DFT results

Li4Rb2Br5Cl in C2, No. 5 was studied in GGA-PBEsol, where its longitudinal speed of sound in a polycrystal equals 3.189 km/s, its transverse speed of sound in a polycrystal equals 1.733 km/s and its elastic Debye temperature equals 194.3 K. Co4Sc3LaGe2Si2 in I4mm, No. 107 was studied in GGA-PBEsol, where its longitudinal speed of sound in a polycrystal equals 4.783 km/s, its transverse speed of sound in a polycrystal equals 2.425 km/s and its elastic Debye temperature equals 319.6 K. Zr4Pd3PtIn8 in I4/mmm was studied in GGA-PBEsol, where its longitudinal speed of sound in a polycrystal equals 4.357 km/s, its transverse speed of sound in a polycrystal equals 2.223 km/s and its elastic Debye temperature equals 276.8 K. Ir9NbHf2 in P-3m1, No. 164 was studied in GGA-PBEsol, where its longitudinal speed of sound in a polycrystal equals 5.315 km/s, its transverse speed of sound in a polycrystal equals 3.051 km/s and its elastic Debye temperature equals 409.8 K. UHf3N4 in Pm-3m, No. 221 was studied in LDA, where its longitudinal speed of sound in a polycrystal equals 5.981 km/s, its transverse speed of sound in a polycrystal equals 3.442 km/s and its elastic Debye temperature equals 500.0 K. Li8Te3S in Pm-3m, No. 221 was studied in GGA-PBEsol, where its longitudinal speed of sound in a polycrystal equals 4.291 km/s, its transverse speed of sound in a polycrystal equals 2.601 km/s and its elastic Debye temperature equals 313.3 K. Within GGA-PBEsol, NiCo3Ir in Cm, No. 8 is found to have a longitudinal speed of sound in a polycrystal of 5.831 km/s, a transverse speed of sound in a polycrystal of 3.210 km/s and an elastic Debye temperature of 472.7 K. In3GaAsPSb2 in Amm2 was studied in GAM, where its longitudinal speed of sound in a polycrystal equals 3.756 km/s, its transverse speed of sound in a polycrystal equals 2.195 km/s and its elastic Debye temperature equals 228.8 K. AlGa3PAs2Sb in P1 was studied in GFN1-xTB (tight binding), where its longitudinal speed of sound in a polycrystal equals 4.648 km/s, its transverse speed of sound in a polycrystal equals 2.493 km/s and its elastic Debye temperature equals 287.0 K. Ni3Rh in I4/mmm, No. 139 was studied in GGA-PBEsol, where its longitudinal speed of sound in a polycrystal equals 6.127 km/s, its transverse speed of sound in a polycrystal equals 3.283 km/s and its elastic Debye temperature equals 486.4 K. SnO2 in Fd-3m, No. 227 was studied in MACE-MPA-0 (machine-learned potential), where its longitudinal speed of sound in a polycrystal equals 4.941 km/s, its transverse speed of sound in a polycrystal equals 2.921 km/s and its elastic Debye temperature equals 387.4 K. When SnO2 (cassiterite, P42/mnm) is measured, the transverse speed of sound is 3.4 km/s (mean value for mineral). When SnO2 (rutile, P42/mnm) is measured, the longitudinal speed of sound is 6.91 km/s (polycrystal) and the Debye temperature is 554.8 K (298 K, from elastic constants, Hill average of measured single-crystal constants). Within MACE-MPA-0 (machine-learned potential), double perovskite MoNiBa2O6 is found to have a longitudinal speed of sound in a polycrystal of 5.604 km/s, a transverse speed of sound in a polycrystal of 3.127 km/s and an elastic Debye temperature of 432.8 K. CoPdNi2 in P4/mmm was studied in GGA-PBEsol, where its longitudinal speed of sound in a polycrystal equals 5.891 km/s, its transverse speed of sound in a polycrystal equals 3.098 km/s and its elastic Debye temperature equals 456.5 K. Ga2Pd2GdSi in Cmmm, No. 65 was studied in HSE, where its longitudinal speed of sound in a polycrystal equals 4.983 km/s, its transverse speed of sound in a polycrystal equals 2.756 km/s and its elastic Debye temperature equals 354.9 K. Within GGA-PBEsol, Zn6Cu2Mn in C2/m, No. 12 (remark: not the ground state) is found to have a longitudinal speed of sound in a polycrystal of 4.433 km/s, a transverse speed of sound in a polycrystal of 2.037 km/s and an elastic Debye temperature of 290.4 K. Within PET-OMat-S (machine-learned potential), MnFeAs in F-43m is found to have a longitudinal speed of sound in a polycrystal of 5.877 km/s, a transverse speed of sound in a polycrystal of 2.914 km/s and an elastic Debye temperature of 407.7 K.